First-principles data

1. CaZrO3 (0001) [R-3, No. 148], slab: large: the study of adsorption in HSE06+D4 (starting from r²SCAN's structures) ΔE_F* (HSE06+D4) 1.58 eV